DFT results

r2SCAN+SOC gives In2B2N2SbAs [Cm, no. 8] a calculated band gap Eg of 0.00 eV.
SG4 gives La3Bi2S [Immm, no. 71] a calculated band gap Eg of 0.00 eV.
HSE06+D3 gives TeCl3 [Cm, no. 8] a calculated band gap Eg of 3.64 eV.
r²SCAN gives YSeCl [Pmmn, no. 59] a calculated band gap Eg of 2.76 eV.
GGA-PBEsol gives Ti4Ni4In2BiSb [I-4] (-1.5% biaxial strain in the (001) plane, other dimensions held) a calculated band gap Eg of 0.42 eV.
HSE gives HgF2 [Pnma, no. 62] a calculated band gap Eg of 2.66 eV.
r2SCAN+rVV10 gives SrPdH4 [Immm, no. 71] (under +4.5% shear between [001] and [100]) a calculated band gap Eg of 1.77 eV.
GGA-PBEsol gives NiAlGe [P4/nmm, no. 129] a calculated band gap Eg of 0.00 eV.
BLYP gives Sn5Ge4Si [Imm2, no. 44] (under 4 GPa pressure) a calculated band gap Eg of 0.00 eV.
HSE gives Mo2Rh [Cmme, no. 67] a calculated band gap Eg of 0.00 eV.
HSE gives Na2LaBiTe4 [P2/m, no. 10] a calculated band gap Eg of 1.80 eV.
HSE predicts that CsRbAg2Te2 [P-3m1, no. 164] has a calculated band gap Eg of 1.33 eV.
SCAN predicts that Ti2Pt2GeSi [R3m, no. 160] (under biaxial strain of -2% in the (0001) plane) has a calculated band gap Eg of 1.06 eV.
PBEsol+DMFT predicts that TiAl3-type VPd3 (under +4.5% shear between [100] and [001]) has a calculated band gap Eg of 0.00 eV.
r2SCAN+rVV10 gives V2Ni4Al3Ga3 [I4/mmm, no. 139] a calculated band gap Eg of 0.00 eV.
r²SCAN predicts that Zn3CdSSe2Te [Cm, no. 8] has a calculated band gap Eg of 1.32 eV.